MACE-MPA-0+D3(BJ) (machine-learned potential) predicts that Ce3HfO8 [P4/mmm] has a formation energy from the elements of -3.66 eV per atom.
DFT (PBE) predicts that barium lead titanium oxide (Ba2PbTiO6) [Fm-3m, No. 225] (remark: doubtful) has a hole eff. mass (directional harmonic avg.) of 1.158 m_0.
DFT-LDA predicts that Al2YB3N6 [P-6m2, No. 187] has a calculated band gap Eg of 0.00 eV.
r2SCAN meta-GGA predicts that the La-Y-Pt-Ga compound LaYPt4Ga4 [P4mm, No. 99] (8 GPa) (remark: doubtful) has a N(EF) of 0.526 states/eV per atom.
DFT (PBE) gives rock-salt LiCl [Fm-3m] (+2% uniaxial strain along [111]) a frequency of the lowest Γ-point optical mode (negative values denote imaginary frequencies) of 166.1 cm^-1.
HSE06@PBE gives strontium nitride chloride [R-3m, No. 166] a calculated Eg^dir of 3.092 eV.
r2SCAN meta-GGA predicts that 211 MAX phase vanadium aluminium carbide has a density of electronic states g(E) within roughly 0.2 eV on either side of the Fermi level of 0.561 states/eV per atom.
DFT-LDA gives NbWSe3Te [P3m1] (+3% biaxial strain in the (0001) plane) a density of electronic states g(E) within roughly 0.2 eV on either side of the Fermi level of 0.557 states/eV per atom.